DFT results

HfRh6Ga (P4/mmm) / PET-OMat-S (machine-learned potential) / heat of formation -0.50 eV/atom
LuAgSSe (R3̄m) / r2SCAN meta-GGA / heat of formation -1.38 eV/atom
RbVN₂ (I4̄2d) / SevenNet-0 (machine-learned potential) (remark: doubtful) / heat of formation -0.80 eV/atom
ScGaN2 (Cm) / DFT-LDA (remark: doubtful: it includes the strain energy of another functional's geometry) / heat of formation -1.35 eV/atom
HfZrNb2V4Ge4 (I4mm) / r2SCAN meta-GGA / heat of formation -0.63 eV/atom
GaBP2 (R3m) / MACE-MPA-0 (machine-learned potential) / heat of formation -0.12 eV/atom
Mg₆Cu₂Pd (P3̄m1) / DFT (PBEsol) / heat of formation -0.15 eV/atom
Hf₂Ti₃Mn (R3̄m) / AM05 / heat of formation -0.05 eV/atom
Au3Ni (P63/mmc) / MACE-MPA-0 (machine-learned potential) / heat of formation 0.09 eV/atom
Zr2MoMg (P4/mmm) / r2SCAN meta-GGA / heat of formation -0.02 eV/atom
cadmium metagermanate (R3̄c) / WC / heat of formation -1.42 eV/atom
ordered Mg₀.₅Zn₀.₅Ag (P4/mmm) / TM / heat of formation -0.11 eV/atom
YIn2GaN4 (Pm) / DFT-LDA (remark: doubtful: it includes the strain energy of another functional's geometry) / heat of formation -0.71 eV/atom
Ni₃FeAl₄ (P4/mmm) / MS-B86bl / heat of formation -0.61 eV/atom
Y₂Ni₂Te (P6̄m2) / PET-OMat-S (machine-learned potential) / heat of formation -0.82 eV/atom
BaRu (P6₃/mmc) / r2SCAN meta-GGA / heat of formation 0.37 eV/atom